With MVS, we obtain for a (110)-oriented surface of Ti-Nb-Pd-Zn compound TiNbPdZn [P4mm, No. 99] (4.0 Å film) (remark: doubtful) a D(E) averaged from about 0.2 eV below to about 0.2 eV above EF of 0.921 states/eV per atom. Calculations on Co3Al2Si (cobalt aluminum silicide) [P4/mmm, No. 123] with HSE06 yield a magnetization M of 0.32 Bohr magnetons per atom. Calculations on P_Se (6-fold site) in K2PbZrSe4 (potassium lead zirconium selenide) [P2/m, No. 10] (1 in 16) with PBEsol (remark: doubtful) yield a substitution energy of 1.72 eV. Calculations on Hf5C4N(110) [C2/m, No. 12] (12.3 Å film) with GAM yield a work function of 3.58 eV. Calculations on v_Pd⁰ (next to 10 Pd and 2 Ti) in Ti-Pd compound TiPd8 [I4/mmm, No. 139] (27-atom cell) with r2SCAN yield a D(E) averaged from about 0.4 eV below to about 0.4 eV above EF of 0.813 states/eV per atom. Calculations on ordered PtNi3Ge1.5Si2.5 [Pm, No. 6] with HSE06 yield a D(E) averaged from about 0.4 eV below to about 0.4 eV above EF of 0.239 states/eV per atom. Calculations on Sn_Pt⁰ (8-fold site) in Pt-Ni-Sn compound Pt2Ni3Sn4 [P3m1, No. 156] (36-atom cell, from the pure elements) with PBEsol yield a formation enthalpy of 1.62 eV. With TM, we obtain for a neutral Au interstitial in Pd6AuSn12 [R-3] (38-atom cell) (remark: doubtful) a D(E) averaged from about 0.4 eV below to about 0.4 eV above EF of 0.447 states/eV per atom. With HISS, we obtain for a (001)-oriented surface of Ca2SiO4 (calcium orthosilicate) [C2/c, No. 15] (8.9 Å film) an electron affinity (EA) of 1.93 eV. With PBEsol, we obtain for a (110)-oriented surface of Mg-Ir-Co-Al compound MgIrCoAl [F-43m, No. 216] (16.8 Å film) a nearest-neighbor distance averaged over all atoms of 2.535 angstrom, a film thickness t from the outermost nuclear positions of 15.52 angstrom and a minimum nearest-neighbour distance of 2.456 angstrom. Calculations on Ni substituting for Zn in Cu3Zn [P63/mmc] (1 in 6) with BEEF-vdW (remark: doubtful) yield a D(E) averaged from about 0.4 eV below to about 0.4 eV above EF of 0.317 states/eV per atom. With rev-vdW-DF2, we obtain for ordered TiTa0.75Nb0.25Te [I4mm, No. 107] a D(E) averaged from about 0.4 eV below to about 0.4 eV above EF of 0.736 states/eV per atom and a ΔH_mix relative to TiNbTe (P4/nmm) and TiTaTe (P4/nmm) of -0.235 meV per atom.